Calculated properties

HSE run on Rb5NpO5 (C2/m) finished: theoretical minimum direct band gap = 0.14 eV
r²SCAN run on RhCu3Al4 (P4/mmm) finished: Rh-site Vzz = 2.30 ×10²¹ V/m², EFG asymmetry parameter η at the Rh site = 0.00
r²SCAN run on Sr2CuO4 (I4/mmm) finished: bare plasma frequency ωpl = 3.35 eV, root-mean-square Fermi velocity = 5.94 ×10⁵ m/s, bulk resistivity × electron mean free path = 27.0 ×10⁻¹⁶ Ω m², ħω_p,min = 0.62 eV, maximum plasma energy ħω_p = 4.08 eV, ρλ along the most favorable axis = 18.4 ×10⁻¹⁶ Ω m²
r2SCAN+rVV10 shifted to the HSE06 gap run on CaLaAuTe3 (P21/m) finished: static refractive index n(0) = 3.01, optical permittivity ε_opt = 9.03, optical constant n at 589 nm = 3.58, Δn (long-wavelength limit) = 0.116, double refraction for 589 nm light = 0.332, direct absorption edge (α = 1 μm⁻¹) = 1.59 eV
r²SCAN run on BaSr3Pd8 (R3m) finished: L* = 80, a* = -7, CIELAB b* = 12, chroma in the CIE L*a*b* colour space = 14
r2SCAN+rVV10 shifted to the HSE06 gap run on Tl3DyBi2Se6 (C2/m) finished: static refractive index n(0) = 3.47, optical permittivity ε_opt = 12.0, optical constant n at 589 nm = 4.55, Δn (long-wavelength limit) = 0.072, double refraction for 589 nm light = 0.222, direct absorption edge (α = 1 μm⁻¹) = 1.87 eV
r²SCAN run on Mg4Pt3Zn (I4/mmm) finished: DOS at the Fermi level (SOC included) = 0.30 per eV per atom, atomisation energy per atom including spin-orbit effects = 3.66 eV per atom
r²SCAN run on Sn2IF3 (C2221) finished: Sn–F nearest-neighbor distance = 2.14 Å, Sn–I nearest-neighbor distance = 3.40 Å
HSE run on Na3GaP2 (Ibam) finished: theoretical minimum direct band gap = 1.98 eV, bandgap calculated with spin–orbit coupling (SOC) = 1.84 eV
r²SCAN run on Zr2InSb3 (P-4m2) finished: ε2^inter(0.5 eV) = 33, ε2^inter(0.75 eV) = 25, ε2^inter(1 eV) = 19, ε2^inter(1.25 eV) = 14, ε2^inter(1.5 eV) = 13, ε2^inter(2 eV) = 14
r2SCAN+U run on Ce2OCl3 (C2/m) finished: splitting between the top valence band and the next same-spin band = 0.93 eV
r²SCAN run on V6Cr5Fe (Immm) finished: V–Cr nearest-neighbor distance = 2.53 Å, V–Fe nearest-neighbor distance = 2.54 Å
r²SCAN run on Ba3Ga2Ge2 (C2/m) finished: DOS at EF = 0.52 per eV per atom
r²SCAN run on MgZr5Al3 (P63/mcm) finished: ε2^inter(0.5 eV) = 28, ε2^inter(0.75 eV) = 31, ε2^inter(1 eV) = 28, ε2^inter(1.25 eV) = 28, ε2^inter(1.5 eV) = 20, ε2^inter(2 eV) = 22
r²SCAN run on Hf2Fe3Ir (P63/mmc) finished: net magnetization = 0.00 μB per atom
r2SCAN+rVV10 run on LaAlSe3 (C2/m) finished: La-site Vzz = 7.46 ×10²¹ V/m², EFG asymmetry parameter η at the La site = 0.48, La quadrupolar coupling constant CQ (absolute value) = 37.1 MHz, highest-frequency La NQR line = 7.77 MHz, Al-site Vzz = 1.82 ×10²¹ V/m², EFG asymmetry parameter η at the Al site = 0.85